{"compound": "ZnSnAsSb", "space_group": "R3m", "method": "PBEsol", "lowest optical phonon at the zone centre (negative if imaginary) [cm⁻¹]": 38.32, "mean lattice thermal conductivity at 300 K [W/(m K)]": 9.147, "lattice thermal conductivity across the c axis at 300 K [W/(m K)]": 11.07, "lattice thermal conductivity along the c axis at 300 K [W/(m K)]": 5.292, "mean lattice thermal conductivity at 300 K with a single isotope of each element [W/(m K)]": 9.364}
{"compound": "BeZn3Se3Te", "space_group": "R3m", "method": "PBEsol", "lowest optical phonon at the zone centre (negative if imaginary) [cm⁻¹]": 40.40}
{"compound": "NaY2AgSe4", "space_group": "P2/m", "system": "at 4 GPa", "method": "r²SCAN", "lowest optical phonon at the zone centre (negative if imaginary) [cm⁻¹]": 33.91, "mean electronic relative permittivity": 6.789, "long-wavelength refractive index (mean over directions)": 2.606}
{"compound": "Lu2C3N6", "space_group": "R-3c", "system": "in the unit cell of Sc2C3N6", "method": "PBEsol", "lowest optical phonon at the zone centre (negative if imaginary) [cm⁻¹]": -41.30}
{"compound": "Au2C", "space_group": "P63/mmc", "method": "HSE06", "lowest optical phonon at the zone centre (negative if imaginary) [cm⁻¹]": -37.06}
{"compound": "FePdPt2", "space_group": "P4/mmm", "system": "-1.5% uniaxial strain parallel to [110]", "method": "PET-OMat-S (machine-learned potential)", "lowest optical phonon at the zone centre (negative if imaginary) [cm⁻¹]": 99.01}
{"compound": "Au4SiP", "space_group": "R-3m", "method": "PBEsol", "lowest optical phonon at the zone centre (negative if imaginary) [cm⁻¹]": 42.13, "resistivity from phonons at 300 K (in the basal plane) [μΩ cm]": 22.53, "resistivity from phonons at 300 K (along c) [μΩ cm]": 27.49, "electron-phonon coupling constant λ": 0.812, "electrons' mean free path at 300 K [nm]": 4.423}
{"compound": "Cs2PdSe2", "space_group": "Immm", "method": "PET-OMAD-S (machine-learned potential)", "lowest optical phonon at the zone centre (negative if imaginary) [cm⁻¹]": 47.44}
{"compound": "Ta3VMo2", "space_group": "P4/mmm", "method": "PBEsol", "lowest optical phonon at the zone centre (negative if imaginary) [cm⁻¹]": 62.53, "resistivity from phonons at 300 K (in the basal plane) [μΩ cm]": 10.86, "resistivity from phonons at 300 K (along c) [μΩ cm]": 15.71, "electron-phonon coupling constant λ": 0.581, "electrons' mean free path at 300 K [nm]": 5.725}
{"compound": "SrGa3Al4", "space_group": "P4/mmm", "method": "HSE12", "lowest optical phonon at the zone centre (negative if imaginary) [cm⁻¹]": 58.54}
{"compound": "NbRhCu4", "space_group": "F-43m", "system": "at 3 GPa", "method": "HSE06", "lowest optical phonon at the zone centre (negative if imaginary) [cm⁻¹]": 89.48}
{"compound": "Sc2OSeF2", "space_group": "R-3m", "method": "PBEsol", "lowest optical phonon at the zone centre (negative if imaginary) [cm⁻¹]": 83.50, "mean electronic relative permittivity": 6.645, "long-wavelength refractive index (mean over directions)": 2.578, "birefringence (extraordinary less ordinary index)": -0.130}
{"compound": "CaCrMnP2", "space_group": "I-4m2", "system": "+3% biaxial strain in the (100) plane, other dimensions held", "method": "r²SCAN", "remark": "doubtful", "lowest optical phonon at the zone centre (negative if imaginary) [cm⁻¹]": 109.5}
{"compound": "P3Cl", "space_group": "Cmc21", "method": "rVV10", "lowest optical phonon at the zone centre (negative if imaginary) [cm⁻¹]": -133.3}
{"compound": "CaLaRu2Sn2", "space_group": "P4mm", "method": "r²SCAN", "lowest optical phonon at the zone centre (negative if imaginary) [cm⁻¹]": 80.82}
{"compound": "NaHf2N3", "space_group": "P-3m1", "system": "biaxially strained by +1% in the (0001) plane, cell otherwise fixed", "method": "HSE06", "lowest optical phonon at the zone centre (negative if imaginary) [cm⁻¹]": 67.71}